reaction Ru(cyclo[CH2CHCHCHCHCH])(cymene)* → Ru(cymene)* + cyclo[CH2CHCHCHCHCH]* on Ru(10-11), cymene: p-cymene by rev-vdW-DF2 (remark: the barrier may be too low, as DFT didn't follow the whole path; the barrier may be far too high, as the path may not begin at the reactant's lowest pose) => d_TS(Ru-C), breaking bond 3.23 angstrom, magnitude of the imaginary vibrational wavenumber at the saddle point, slab kept rigid 47 cm-1, net atomic Bader charges summed over the adsorbate in the transition state -0.77 e, ZPE difference between transition state and initial state 0.08 eV
ZrO₂ (polar orthorhombic, No. 29) doped with Ta on 6.25% of cation sites and N on 3.12% of anion sites, cell and ions relaxed to zero stress, single Zr₃₀Ta₂O₆₂N₂ SQS cell by HSE06 hybrid DFT (remark: not checked against measurements) => computed energy band gap (counting any defect levels) 4.89 eV
a-SiO₂ with OH coverage of 4.1 nm⁻², N atom (in a molecule with no bond to the surface; bonded to 2 C and Ta; accepting an H bond from O) of intact adsorbed Ta(NMe2)5, adsorbed at a surface density of 0.69 × 10¹⁴ per cm² by r2SCAN ΔSCF on r2SCAN+rVV10 geometries (remark: not checked against measurements; one small patch, and a learned potential made the glass; the surface is metastable, as it has a lower form; at best metastable, as a reacted form is lower) => core-level N 1s binding-energy shift (relative to N bonded to 2 C and Ta in gaseous Ta(NMe2)5, 1.45, 1.45 and 1.98 Å from its heavy neighbours) 0.38 eV, initial-state part of the N 1s shift (relative to N bonded to 2 C and Ta in gaseous Ta(NMe2)5, 1.45, 1.45 and 1.98 Å from its heavy neighbours) 0.88 eV, final-state (screening) part of the N 1s shift (relative to N bonded to 2 C and Ta in gaseous Ta(NMe2)5, 1.45, 1.45 and 1.98 Å from its heavy neighbours) -0.50 eV
a-InGaZnO₄ (low density, 5.24 g/cc), In atom (neighbours O at 2.06, 2.07, 2.16, 2.17 and 2.25 Å; nearest metal Ga at 2.91 Å; 6.5 Å from the defect) at an O vacancy (charge +1; the missing O was bonded to 2 In and 1 Ga; nearest metals In at 2.4 Å, In at 2.5 Å, Ga at 3.1 Å, Ga at 3.1 Å and In at 3.5 Å) by HSE06 on r2SCAN geometries (remark: not checked against measurements; a learned potential made the glass; this method's Ga and In couplings were 30 to 70% too small in two measured radicals; the isotropic part lacks core polarization; this form is never the stable one in HSE06) => isotropic hyperfine parameter a for In-115 100 MHz, smallest-magnitude eigenvalue of the In-115 hyperfine matrix 98.0 MHz, intermediate-magnitude principal value of the ¹¹⁵In hyperfine tensor 98.0 MHz, principal value of A(¹¹⁵In) with the largest magnitude 104 MHz
dissociative electron attachment to gas-phase HBr yielding H⁻ and Br by ωB97M-V//ωB97X-D3(BJ) (remark: not checked against measurements) => thermochemical onset at 0 K 2.86 eV
bare Cu2O(111), ordered monolayer of the carboxylic acid C11H5F17O2 (R-COOH → RCOO* + H*, R = 1H,1H,2H,2H-perfluorodecyl, H* on a surface anion), 1.61 molecules per nm², 1 per cell by BEEF-vdW on rev-vdW-DF2 geometries (remark: this kind of calculation missed its lab check; such changes were mostly too negative; a non-stoichiometric surface may be more stable; protons moved, so the layer isn't quite the equation's product; includes a rearrangement of the surface; the reference surface relaxed to a lower form) => change in work function after coating, taken as the vacuum-level step with band bending neglected -0.24 eV
m-HfO₂, interstitial Fe (Feᵢ), charge -1, spin 1/2, about C1 symmetry, nucleus: Hf with 7 O at 2.08 to 2.28 Å and 1 Fe at 2.74 Å, 2.74 Å from the atom with the most spin by PBEsol on HSE06 geometries (remark: hardly checked against measurements for such a metal; the orbital term is left out, and may be large; the isotropic part lacks core polarization) => isotropic component of the ¹⁷⁷Hf hyperfine tensor -5.10 MHz, ¹⁷⁷Hf anisotropic hyperfine parameter b (A∥ = a + 2b) -1.32 MHz
reaction Al(CH3)2(Cp)* → Al(CH3)(Cp)* + CH3* on Al/Ni-terminated NiAl(110) by RPBE//rev-vdW-DF2 => saddle-point energy with respect to the gaseous reactant 0.51 eV
HCN/W(110) adsorption system by rev-vdW-DF2 => ΔZPE of adsorption 0.06 eV, net atoms-in-molecules (AIM) charge of the adsorbate -1.43 e, adsorption-induced work function change at a coverage of one adsorbate per 1.14 nm² -0.18 eV, highest-frequency harmonic mode of the adsorbate 2943 cm-1
HBr/α-MoO₃(010) (clean surface), coverage 0.77 × 10¹⁴ cm⁻², molecular state by r2SCAN+rVV10 => shortest nonbonded Br···O distance between adsorbate Br and surface O 3.16 angstrom, largest Δd(Br-H) on adsorption 0.002 angstrom
AuCd-type PtMo, r2SCAN-optimized geometry with lattice parameters b < a < c by LAK + Boltzmann transport with a constant mean free path (remark: the same calculation in r2SCAN missed its lab check; so anisotropic that a polycrystal's value can lie far from the mean) => low-field Hall coefficient R_0 for H ∥ a at T = 295 K 2.32 ×10⁻¹⁰ m³/C, 295 K ordinary Hall coeff. (low field, B along b, − for electrons, + for holes) 2.65 ×10⁻¹⁰ m³/C, ordinary Hall resistivity per unit field ρ_H/B at 295 K for weak B along c (negative for electron-like conduction) 0.623 ×10⁻¹⁰ m³/C, direction-averaged initial slope dρ_H/dB of the ordinary Hall resistivity at 295 K (negative if electron-like) 1.86 ×10⁻¹⁰ m³/C
Al(C₂H₅)₃* + TaF₅* → Al(C₂H₅)₃F* + TaF₄* on Al₃Ta(110) (Al termination) by rev-vdW-DF2 (remark: this method missed its lab check; only an estimate, as no saddle converged; further bonds break past the saddle) => ΔE‡ from the separately adsorbed reactants 0.14 eV
aqueous cleavage of the Si-O bond of Si(OSi(OH)3)2(OH)-OSi(OH)3 (a cluster model of SiO2) by OH⁻, microsolvated by 3 extra waters, 1 mol/L etchant, associative route by ωB97M-V/C-PCM//B3LYP-D4 (remark: this method missed its lab check) => G_rel of the reactant complex (RC) at 25 °C, with the infinitely separated reactants set to zero -50.0 kJ mol⁻¹, free energy of intermediate 1 (adduct) at 25 °C with respect to the separated reactants 12.6 kJ mol⁻¹, Gibbs free energy change from the separated reactants to the second intermediate, an adduct, at 25 °C -9.6 kJ mol⁻¹, free energy at 25 °C of the third activated complex (cleavage of the Si-O bond) with the separated reactants taken as zero 9.0 kJ mol⁻¹, Gibbs free energy of the product complex relative to the separated reactants at 25 °C -32.4 kJ mol⁻¹
reaction Rh(acac)(CO)2* → Rh(CH3C(O)CHC(CH2)O)(CO)2* + H* on Rh(111) precovered with 10.2 O per nm², 1.57 nm² cell, acac: acetylacetonate by rev-vdW-DF2 => d_TS(C-H), breaking bond 1.60 angstrom, magnitude of the imaginary vibrational wavenumber at the saddle point, slab kept rigid 859 cm-1, net atomic Bader charges summed over the adsorbate in the transition state 0.30 e, ZPE difference between transition state and initial state -0.16 eV
Gd- and Nb-codoped o-HfO₂ (Pca2₁), Gd at 6.25% and Nb at 6.25% of the cation sublattice, unstressed, one Hf₂₈Gd₂Nb₂O₆₄ SQS, uniform polarization inversion, SA-type oxygen displacement across the cation planes, Pbcm structure on the path by r2SCAN meta-GGA (remark: not checked against measurements) => activation barrier for ferroelectric switching 165.7 meV per formula unit, energy of the switched state relative to the initial state, with the dopant sites unchanged 1.6 meV per formula unit, half of the polarisation reversal 2P_s along the c-axis 69.0 μC cm⁻²
tetragonal Hf₀.₅Zr₀.₅O₂ in P42/nmc with Gd at 3.12% and Ga at 3.12% of the cation sites and O vacancies at 1.56% of the O sites for charge neutrality, cell and ions relaxed to zero stress, single Hf₁₅Zr₁₅GdGaO₆₃ SQS cell by r2SCAN meta-GGA (remark: the same calculation in r2SCAN+rVV10 missed its lab check) => total energy relative to the ferroelectric orthorhombic phase (Pca21) 14.8 meV per formula unit
homogeneous gas reaction MoO₂I₂ + H₂ → MoH(O)(OH)I₂ (addition route) by transition-state theory with Eckart tunneling on CCSD(T)//ωB97X-D3(BJ) (remark: not checked against measurements; may be far slower at low pressure; its basis overbinds saddles with such heavy atoms, so the barrier is probably too low) => log10 of the high-pressure-limit rate constant (cm³ molecule⁻¹ s⁻¹) at 100 °C -35.7, log10 of the high-pressure-limit rate constant (cm³ molecule⁻¹ s⁻¹) at 200 °C -31.0, log10 of the high-pressure-limit rate constant (cm³ molecule⁻¹ s⁻¹) at 300 °C -27.7, log10 of the high-pressure-limit rate constant (cm³ molecule⁻¹ s⁻¹) at 400 °C -25.4
cubic diamond (C), interstitial Si (Siᵢ) by HSE06 hybrid DFT (remark: a lower state may be missing; not converged with the cell's size; this method missed its lab check on levels) => 300 K emission peak width (FWHM) for capture of a VBM hole by the -1 charge state 0.39 eV
gaseous Mo(allyl)(CO)2⁺, singlet, cation of: (allyl)dicarbonylmolybdenum by ωB97X-D3(BJ) => Mo Hirshfeld charge 0.72 e, total Hirshfeld charge of the allyl fragment 0.21 e, stockholder (Hirshfeld) charge on each carbon monoxide ligand 0.04 e
SiH3Me adsorbed on hydroxylated α-Al2O3(0001), with 15.3 bridging OH per nm², coverage 0.73 × 10¹⁴ cm⁻², molecular state by rev-vdW-DF2//r2SCAN+rVV10 (remark: not checked against measurements) => E_slab+ads − E_slab − E_ads,free -0.34 eV
amorphous In-Ga-Zn-O (In:Ga:Zn = 3:1:2), O atom (of a hydroxyl; neighbours Zn at 1.97 Å (which has 5 O), In at 2.31 Å (5 O), In at 2.34 Å (5 O); H at 0.998 Å; 1.0 Å from the defect) at interstitial H (charge +1; as a hydroxyl; nearest metals Zn at 2.3 Å, Zn at 2.3 Å, In at 2.6 Å, In at 2.9 Å and In at 3.0 Å) by r2SCAN ΔSCF (remark: a learned potential made the glass; without the cell's charged background, about 0.2 eV higher per unit of positive charge) => oxygen 1s core-level binding energy minus its mean value in the film without defects 1.47 eV
wurtzite GaN [P63mc], interstitial Ni, net spin 2 μB at charge +2 and 1 μB at charge +1 by DD-r2SCAN (remark: such values missed their lab check) => vertical transition energy for radiative electron capture, initial charge state +2 1.10 eV, vertical absorption energy for exciting an electron from the defect at charge +1 to the conduction band 3.19 eV, classical (Franck-Condon) emission energy for radiative hole capture at charge +1 0.51 eV, vertical optical transition energy for hole ionization at q = +2 2.59 eV
hexagonal ReB₂ by HSE06 hybrid DFT (remark: not checked against measurements) => product of bulk resistivity and electron mean free path for current along a, with constant mean free path 18.6 ×10⁻¹⁶ Ω m², ρλ along the c axis at constant λ 6.65 ×10⁻¹⁶ Ω m², directionally averaged resistivity–mean free path product, constant-λ approximation 11.6 ×10⁻¹⁶ Ω m²
amorphous In-Ga-Zn-O (In:Ga:Zn = 4:2:3), Ga atom (bonded to 4 O; 2.92 Å from the defect) at interstitial H (charge -1; as a hydroxyl; nearest metals Ga at 2.4 Å, Zn at 2.5 Å, Ga at 2.8 Å, Ga at 2.9 Å and In at 3.0 Å) by LAK on r2SCAN geometries (remark: such values missed their lab check; a learned potential made the glass; it may ionize in a larger cell; metals trap two of the electrons, and in HSE06 such forms are almost never as stable as charge +1; includes a lasting rearrangement of the glass; the sign means little, as η is near 1) => ⁷¹Ga QCC (C_Q) 10.0 MHz